{"compound": "amorphous indium gallium zinc oxide with an atomic ratio of In:Ga:Zn = 2:1:3", "system": "Zn atom (bonded to 5 O; 2.73 Å from the defect) at interstitial H (charge -1; as H on metal; nearest metals In at 1.7 Å, Ga at 2.6 Å, Zn at 2.7 Å, Ga at 2.8 Å and Zn at 3.1 Å)", "method": "r2SCAN", "remark": "such values missed their lab check; a learned potential made the glass; usually not the lowest form at this charge; includes a lasting rearrangement of the glass", "quadrupole coupling C_Q of ⁶⁷Zn [MHz]": 25.0, "field-gradient asymmetry η": 0.43}
{"compound": "neutral Ne atom interacting with a neutral Al atom in vacuum", "system": "lowest electronic state found, relative to the separate atoms", "method": "scalar-relativistic r2SCAN", "remark": "not checked against measurements", "interaction energy (2.6 Å apart) [eV]": 0.113, "interaction energy (2.8 Å apart) [eV]": 0.051, "interaction energy (3 Å apart) [eV]": 0.018}